Calculated properties

1. CaLa2S2F4 (I4/mmm, No. 139): r²SCAN volumetric mass density 4.90 g/cm^3, energy above the lowest-energy combination of other phases 5 meV per atom, cohesive energy (E_coh) 5.87 eV/atom
2. Ba15Zr4Ti12GeO48 (R3m, No. 160), NM calculation: HSE volumetric mass density 5.95 g/cm^3
3. RbCrV2O7 (P2/c, No. 13): r2SCAN+rVV10 volumetric mass density 4.34 g/cm^3, energy above the lowest-energy combination of other phases -9 meV per atom, cohesive energy (E_coh) 5.69 eV/atom
4. NaLiTiF6 (P-31c, No. 163): r²SCAN volumetric mass density 2.90 g/cm^3, cohesive energy (E_coh) 4.88 eV/atom
5. Ti2WPd (P4/mmm, No. 123): r²SCAN volumetric mass density 10.20 g/cm^3, energy above the lowest-energy combination of other phases -2 meV per atom, cohesive energy (E_coh) 5.71 eV/atom, electronic density of states at the Fermi level N(E_F) 0.63 per eV per atom
6. Ta4Ga2N (Pbam, No. 55): r²SCAN volumetric mass density 13.49 g/cm^3, energy above the lowest-energy combination of other phases 112 meV per atom, cohesive energy (E_coh) 6.58 eV/atom, electronic density of states at the Fermi level N(E_F) 0.32 per eV per atom
7. SrMgNi2 (Pmma, No. 51): r²SCAN volumetric mass density 4.73 g/cm^3, energy above the lowest-energy combination of other phases 112 meV per atom, cohesive energy (E_coh) 3.22 eV/atom, electronic density of states at the Fermi level N(E_F) 0.66 per eV per atom
8. TmAlSi (Cmcm, No. 63): r²SCAN volumetric mass density 6.60 g/cm^3, energy above the lowest-energy combination of other phases -8 meV per atom, electronic density of states at the Fermi level N(E_F) 0.27 per eV per atom
9. BeZn15Ge16P32 (I-4, No. 82): r²SCAN volumetric mass density 4.13 g/cm^3, energy above the lowest-energy combination of other phases 2 meV per atom, cohesive energy (E_coh) 3.36 eV/atom
10. Ba2RhGa (R3m): r2SCAN+rVV10 volumetric mass density 5.12 g/cm^3, energy above the lowest-energy combination of other phases 22 meV per atom, cohesive energy (E_coh) 3.79 eV/atom, electronic density of states at the Fermi level N(E_F) 0.94 per eV per atom
11. CaLaCr2O6 (Pmn21, No. 31): r²SCAN volumetric mass density 5.67 g/cm^3, energy above the lowest-energy combination of other phases 11 meV per atom, cohesive energy (E_coh) 5.94 eV/atom
12. Nb5AlC2 (Immm, No. 71): r²SCAN volumetric mass density 7.31 g/cm^3, energy above the lowest-energy combination of other phases 199 meV per atom, cohesive energy (E_coh) 6.73 eV/atom, electronic density of states at the Fermi level N(E_F) 0.41 per eV per atom
13. 1T-rhodium ditelluride (P-3m1, No. 164): r²SCAN volumetric mass density 8.02 g/cm^3, energy above the lowest-energy combination of other phases 35 meV per atom, cohesive energy (E_coh) 3.76 eV/atom, electronic density of states at the Fermi level N(E_F) 0.54 per eV per atom [lab value: density 8.26 g/cm³ (X-ray density)]
14. Li3Ce4O4S4 (I-42m, No. 121): r²SCAN volumetric mass density 4.90 g/cm^3, energy above the lowest-energy combination of other phases 2 meV per atom, cohesive energy (E_coh) 5.68 eV/atom
15. zincblende indium antimonide: r2SCAN+rVV10 volumetric mass density 5.65 g/cm^3, energy above the lowest-energy combination of other phases -185 meV per atom, cohesive energy (E_coh) 2.91 eV/atom [lab value: density 5.78 g/cm³ (300 K), cohesive energy 523 kJ/mol (298 K, enthalpy of atomization at 25 C)]
16. Sc2Ti3Ge4 (Pnma, No. 62): r²SCAN volumetric mass density 5.58 g/cm^3, energy above the lowest-energy combination of other phases -46 meV per atom, cohesive energy (E_coh) 5.04 eV/atom, electronic density of states at the Fermi level N(E_F) 0.48 per eV per atom
17. Na2ZnCl2F2 (I4/mmm): r2SCAN+rVV10 volumetric mass density 3.17 g/cm^3, energy above the lowest-energy combination of other phases 30 meV per atom, cohesive energy (E_coh) 3.52 eV/atom
18. Pd5Te2 (C2/m, No. 12): r2SCAN+rVV10 volumetric mass density 10.85 g/cm^3, energy above the lowest-energy combination of other phases 25 meV per atom, cohesive energy (E_coh) 4.18 eV/atom, electronic density of states at the Fermi level N(E_F) 0.51 per eV per atom
19. CaMgPb (Pnma): r²SCAN volumetric mass density 5.44 g/cm^3, energy above the lowest-energy combination of other phases -88 meV per atom, cohesive energy (E_coh) 2.78 eV/atom, electronic density of states at the Fermi level N(E_F) 0.04 per eV per atom
20. Sc4TcGa (F-43m, No. 216): r²SCAN volumetric mass density 4.72 g/cm^3, energy above the lowest-energy combination of other phases 50 meV per atom, cohesive energy (E_coh) 4.53 eV/atom, electronic density of states at the Fermi level N(E_F) 0.70 per eV per atom
21. Sc6Ni2Pd (Immm, No. 71): r²SCAN volumetric mass density 4.73 g/cm^3, energy above the lowest-energy combination of other phases 21 meV per atom, cohesive energy (E_coh) 4.60 eV/atom, electronic density of states at the Fermi level N(E_F) 0.88 per eV per atom
22. PbMgO3 (R3c, No. 161): r²SCAN volumetric mass density 7.70 g/cm^3, energy above the lowest-energy combination of other phases -11 meV per atom, cohesive energy (E_coh) 4.40 eV/atom
23. Pb2AsTe4 (C2/m, No. 12): r2SCAN+rVV10 volumetric mass density 7.30 g/cm^3, energy above the lowest-energy combination of other phases 154 meV per atom, cohesive energy (E_coh) 2.88 eV/atom, electronic density of states at the Fermi level N(E_F) 0.53 per eV per atom
24. Na2Si2O5 (sodium disilicate) (Pbcn, No. 60): r²SCAN volumetric mass density 2.46 g/cm^3, energy above the lowest-energy combination of other phases 7 meV per atom, cohesive energy (E_coh) 5.58 eV/atom [lab value: density 2.48 g/cm³ (α, high-temperature orthorhombic)]
25. AuGa26As27 (F-43m, No. 216): r²SCAN volumetric mass density 5.43 g/cm^3, energy above the lowest-energy combination of other phases 24 meV per atom, cohesive energy (E_coh) 3.28 eV/atom, electronic density of states at the Fermi level N(E_F) 0.18 per eV per atom
26. Ga4GeSb2Te (I-42m): r2SCAN+rVV10 volumetric mass density 5.48 g/cm^3, energy above the lowest-energy combination of other phases 5 meV per atom, cohesive energy (E_coh) 3.23 eV/atom
27. ordered CdTe0.75Se0.25 (Pmm2, No. 25): r²SCAN volumetric mass density 5.65 g/cm^3, energy above the lowest-energy combination of other phases 8 meV per atom, cohesive energy (E_coh) 2.31 eV/atom
28. Sc3InS (Pnma): r2SCAN+rVV10 volumetric mass density 4.44 g/cm^3, energy above the lowest-energy combination of other phases 8 meV per atom, cohesive energy (E_coh) 4.83 eV/atom, electronic density of states at the Fermi level N(E_F) 0.63 per eV per atom
29. Ba6Au3Sb (Amm2, No. 38): r²SCAN volumetric mass density 6.60 g/cm^3, energy above the lowest-energy combination of other phases 63 meV per atom, cohesive energy (E_coh) 3.27 eV/atom, electronic density of states at the Fermi level N(E_F) 0.82 per eV per atom
30. La3Bi2Te (Immm, No. 71): r²SCAN volumetric mass density 7.39 g/cm^3, energy above the lowest-energy combination of other phases -1 meV per atom, cohesive energy (E_coh) 4.62 eV/atom, electronic density of states at the Fermi level N(E_F) 0.37 per eV per atom
31. AgMgInTe3 (C2221, No. 20): r2SCAN+rVV10 volumetric mass density 5.22 g/cm^3, energy above the lowest-energy combination of other phases 8 meV per atom, cohesive energy (E_coh) 3.08 eV/atom
32. Ti6Sn2N (P-3m1): r²SCAN volumetric mass density 6.15 g/cm^3, energy above the lowest-energy combination of other phases -16 meV per atom, cohesive energy (E_coh) 5.15 eV/atom, electronic density of states at the Fermi level N(E_F) 0.66 per eV per atom